When an O atom (of a hydroxyl; neighbours Zn at 1.94 Å (which has 4 O), In at 2.09 Å (5 O); H at 0.972 Å; 0.97 Å from the defect) at interstitial H (charge +1; as a hydroxyl; nearest metals In at 2.6 Å, Ga at 2.7 Å, Zn at 2.7 Å, Zn at 2.8 Å and Ga at 3.0 Å) in InGaZnO$_{4}$ with an amorphous structure is calculated with LAK with a full core hole on r2SCAN geometries (remark: such values missed their lab check; a learned potential made the glass), the oxygen K-edge absorption threshold shift ΔE relative to the same atom in the absence of the defect is 1.56 eV and the shift in the center of gravity of the O K-edge absorption relative to the same atom without the defect is 0.83 eV.